compound & space group & theory & result & measured \\
\hline
Sc$_{2}$SeS$_{2}$ & C2/m & DFT (r2SCAN) & theoretical density 3.46 g/cc; ΔE vs. competing phases 29 meV/atom; cohesive energy (E$_{coh}$) 5.39 eV atom⁻¹ & - \\
Bi3TaO7 & P-1 & r²SCAN+rVV10 & theoretical density 8.87 g/cc; ΔE vs. competing phases 76 meV/atom; cohesive energy (E$_{coh}$) 5.16 eV atom⁻¹ & Bi3TaO7 (phase not stated): density = 9.327 g/cm³ (from XRD lattice parameters) \\
Zr$_{8}$C$_{4}$N & R-3m & DFT (r2SCAN) & theoretical density 6.39 g/cc; ΔE vs. competing phases 24 meV/atom; cohesive energy (E$_{coh}$) 7.20 eV atom⁻¹; density of states at the Fermi level 0.28 per eV per atom & - \\
AgMg$_{2}$AlS$_{4}$ & Pmn2$_{1}$ & r²SCAN+rVV10 & theoretical density 2.97 g/cc; ΔE vs. competing phases 22 meV/atom; cohesive energy (E$_{coh}$) 4.13 eV atom⁻¹ & - \\
ScRh$_{6}$SiP$_{3}$ & P-6 & DFT (r2SCAN) & theoretical density 8.43 g/cc; ΔE vs. competing phases 5 meV/atom; cohesive energy (E$_{coh}$) 5.68 eV atom⁻¹; density of states at the Fermi level 0.57 per eV per atom & - \\
MgZn2N2 & P-3m1 & DFT (r2SCAN) & theoretical density 5.58 g/cc; ΔE vs. competing phases 29 meV/atom & - \\
Cd2PCl2 & P21/c & r²SCAN+rVV10 & theoretical density 4.56 g/cc; ΔE vs. competing phases 5 meV/atom; cohesive energy (E$_{coh}$) 2.70 eV atom⁻¹ & - \\
Ge4 Ni6 Tb1 & R3̄m & DFT (r2SCAN) & theoretical density 9.11 g/cc; ΔE vs. competing phases 140 meV/atom; density of states at the Fermi level 0.74 per eV per atom & - \\
Ag2TeS3 & Cc & r²SCAN+rVV10 & theoretical density 5.39 g/cc; ΔE vs. competing phases -5 meV/atom; cohesive energy (E$_{coh}$) 3.10 eV atom⁻¹ & - \\
Ni$_{2}$SbTe & P-6m2 & r²SCAN+rVV10 & theoretical density 8.71 g/cc; ΔE vs. competing phases 33 meV/atom; cohesive energy (E$_{coh}$) 4.00 eV atom⁻¹; density of states at the Fermi level 0.58 per eV per atom & - \\
TlSnP & P6$_{3}$mc & r²SCAN+rVV10 & theoretical density 7.28 g/cc; cohesive energy (E$_{coh}$) 3.14 eV atom⁻¹; density of states at the Fermi level 0.31 per eV per atom & - \\
Pd4Se & P-421c & DFT (r2SCAN) & theoretical density 10.60 g/cc; ΔE vs. competing phases -8 meV/atom; cohesive energy (E$_{coh}$) 3.96 eV atom⁻¹; density of states at the Fermi level 0.45 per eV per atom & density = 10.74 g/cm³ (pycnometry) \\
CaHgO$_{2}$ & R-3m & r²SCAN+rVV10 & theoretical density 6.68 g/cc; ΔE vs. competing phases -92 meV/atom; cohesive energy (E$_{coh}$) 4.11 eV atom⁻¹ & - \\
Ga$_{3}$SiCN$_{3}$ & Pm & DFT (r2SCAN) & theoretical density 5.48 g/cc; ΔE vs. competing phases 52 meV/atom; cohesive energy (E$_{coh}$) 4.99 eV atom⁻¹ & - \\
Er$_{2}$Cu$_{2}$Pb & P4/mbm & DFT (r2SCAN) & theoretical density 10.70 g/cc; ΔE vs. competing phases 34 meV/atom; density of states at the Fermi level 0.46 per eV per atom & - \\
Y5Os2O12 & C2/m & DFT (r2SCAN) & theoretical density 6.79 g/cc; ΔE vs. competing phases 7 meV/atom; cohesive energy (E$_{coh}$) 6.71 eV atom⁻¹ & - \\